DFT results

[r2SCAN] Ti4C3Cl [P63/mmc, #194]: volume = 12 Å³ per atom
[r2SCAN] W3Ni2N [P4132, #213]: shear modulus = 170 GPa, Young's modulus = 435 GPa
[r2SCAN] CaZrN2(100) surface [I41/amd, #141]: ionization potential = 3.4 eV
[r2SCAN+rVV10] HgSc2Se2S2 [P-3m1, #164]: volume = 25 Å³ per atom
[r2SCAN+rVV10] Sr2MgGeTe [P63/mmc]: volume = 31 Å³ per atom
[r2SCAN+U (on a learned potential's structures, which DFT didn't relax again where its forces were small, with any size correction from that potential's own relaxations)] Li2MoO4 [Fd-3m, #227], ion: H, by: interstitial, directions: 3: migration barrier for interstitial H in all three directions = 0.13 eV
[r2SCAN+U+rVV10, without spin-orbit coupling, averaged at 300 K, over all directions] LiCa2Mg12Ni4AlO20 [Cm]: mean hole mass = 1.99 mₑ
[HSE06] Na6(BO4)(BO3) [P-1, #2]: volume = 12 Å³ per atom
[r2SCAN+rVV10] Cs2C2O4(102) surface [P21/c, #14]: surface energy = 0.3 J/m²
[r2SCAN] CuMoS3 [Pmc21]: computed least direct gap = 0.86 eV
[r2SCAN] ScHfRe3Al [P-3m1, #164]: net magnetic moment = 0.0 μB per atom
[r2SCAN+rVV10] BaYScSn2Se(001) surface [Pmmn, #59]: surface energy = 0.4 J/m²
[r2SCAN] NiPb [P4/nmm], (001) surface: work function = 4.0 eV
[r2SCAN] CaPb2MgO6 [R3, #146]: shear modulus = 59 GPa, Young's modulus = 153 GPa
[r2SCAN] Ca7Ge9O24 [P1, #1], neutral V_Ge center, Ge-rich: formation energy = -0.2 eV
[r2SCAN for the defects, against the other code's G0W0 band edges] hexagonal GaN: p-type doping limit above G0W0's valence-band top = 0.51 eV, n-type doping limit below G0W0's conduction-band bottom = -1.42 eV